Simulation summary

1. Cmcm LaRh(010) on Pm-3m KMgF3(100), fit 2: r2SCAN+rVV10 with HSE06 band edges (remark: this method failed a lab check: a barrier's change between two metals on one substrate) electron barrier 1.89 eV, hole barrier 7.91 eV
2. BiITe/PbFI heterobilayer: r2SCAN+rVV10 with HSE06 band edges (remark: this method failed a lab check: barrier for holes) hole barrier from the lower sheet into the upper -1.17 eV
3. tetragonal NbIr(101) on an orthorhombic ZrSi2(001) substrate, lattice match 3: r2SCAN+rVV10 work of separation 3.87 J/m², shortest distance across 2.34 Å, contact potential 0.0959 eV
4. GaN/Al0.5625Ga0.4375N heterojunction on a (0001) Al0.5625Ga0.4375N substrate: HSE06 + spin-orbit coupling electron barrier from the first layer into the second 0.682 eV, calculated first layer's gap 3.29 eV, calculated second layer's gap 4.47 eV
5. single-layer SnS supported on ZrSiS: r2SCAN+rVV10 unrelaxed work of separation 0.332 J/m², spacing 3.14 Å, work function of the contact 4.83 eV, change of vacuum level on adding the sheet -0.186 eV
6. cubic Ag(110) contact on orthorhombic Te2SO7(010), lattice match 2: r2SCAN+rVV10 with HSE06 band edges (remark: this method failed a lab check: a barrier's change between two metals on one substrate) electron barrier 0.389 eV, hole barrier 4.44 eV
7. PtTe2/PtSe2 heterobilayer: HSE06 with r2SCAN's spin-orbit shift calculated lower sheet's gap 1.74 eV, calculated upper sheet's gap 0.646 eV
8. cubic Pb(111) on an orthorhombic Ag2SO4(001) substrate: r2SCAN+rVV10 (remark: this method failed a lab check: work of separation) work of separation 0.840 J/m²
9. SbTe2 [P-3m1]: r2SCAN+rVV10 energy of formation -0.04 eV per atom
10. Sb(0001) deposited on wurtzite-structured ZnO(11−20): r2SCAN+rVV10 spacing 2.34 Å
11. F-43m BAs(110) on Pnma YScO3(001): r2SCAN+rVV10 with HSE06 band edges valence offset (film less substrate) 4.79 eV, conduction offset (film less substrate) 0.240 eV
12. P-3m1 BaMg2Sb2(0001) on I4/mmm Sm2O2Te(102): r2SCAN+rVV10 work of separation 0.912 J/m², shortest distance across 2.01 Å, interface dipole 1.09 eV
13. rhombohedral Sn3Co2S3 [No. 148]: r2SCAN meta-GGA bulk modulus 99 GPa
14. rhombohedral GeTe(11-20)/tetragonal K2PtCl4(201) interface: r2SCAN+rVV10 with HSE06 band edges valence offset (film less substrate) 1.80 eV, conduction offset (film less substrate) -0.561 eV
15. cubic TmTl(100) on an orthorhombic PdP2O6(210) substrate: r2SCAN+rVV10 (remark: this method failed a lab check: work of separation) work of separation 4.83 J/m²
16. Pm-3m SrMg(100) on Pnma YF3(010): r2SCAN+rVV10 shortest distance across 2.46 Å, interface dipole 0.444 eV